Calculated properties

LDA run on Sr2IrPt3Al4 (C222), Ag substituting for Pt (4-fold site), 1 in 9 (remark: doubtful: it includes the strain energy of another functional's geometry) finished: substitutional energy = 1.84 eV
LDA run on InAlS2 (Ima2), (010) surface, 4.5 Å film (remark: doubtful: it includes the strain energy of another functional's geometry) finished: surface energy γ = 0.59 J m-2
rev-vdW-DF2 run on SnPbTe2 (Amm2), sheet, 3-layer (remark: doubtful) finished: electron affinity (EA) = 3.57 eV
EAM (force field) run on Mg3Zr4 (I4/mmm), (001) surface, 16.9 Å film finished: surface energy γ = 0.50 J m-2
r2SCAN run on CrNb3 (Fm-3m), (110) surface, film thickness 4.5 Å finished: electron work function = 4.36 eV
PBEsol run on YS2 (P21/c), (001) surface, film thickness 15.4 Å finished: surface energy γ = 0.90 J m-2
PBEsol run on InAgCa2Se4 (I-42m) finished: G_VRH = 4.34 GPa, Young's modulus (Voigt–Reuss–Hill average) = 12.58 GPa, single-crystal elastic constant C11 = 45.07 GPa, single-crystal elastic constant C12 = 41.48 GPa, single-crystal elastic constant C13 = 38.57 GPa, single-crystal elastic constant C33 = 48.69 GPa
r2SCAN run on FeMnB2 (Amm2), (010) surface, film thickness 4.3 Å finished: density of states within about 0.2 eV of the Fermi energy = 0.339 states/eV per atom, spin polarisation in the vicinity of the Fermi level = 27.50 %, maximum site-projected spin moment = 3.339 μ_B
r2SCAN run on GaW2Si3 (P4mm), neutral Ga vacancy (V_{Ga}), supercell of 24 atoms finished: mean outward displacement of first-shell atoms from the defect site = -0.017 angstrom, maximum host-atom displacement = 0.104 angstrom
PBEsol+DMFT run on Ni5FeP (P4/mmm), Ru atom occupying a Fe lattice site (Ru_{Fe}), site fraction 1/4 finished: long-time d-shell moment in the paramagnet (maximum over sites) = 2.753 μ_B, maximum instantaneous local moment of a d shell = 2.902 μ_B
PET-OMat-S (machine-learned potential) run on Hg2ZnMg3Sr3Ba3N3 (Pmmm) finished: maximum phonon frequency at Γ (simulation cell) = 527.7 1/cm, BaSrMgZnN–BaSrMgHgN mixing energy (Pmmm endmembers as reference) = 0.423 meV atom⁻¹
PBEsol run on AuCsTe2Se (C2/c) finished: lowest Γ-point phonon frequency excluding acoustic modes (imaginary reported as negative) = 15.93 1/cm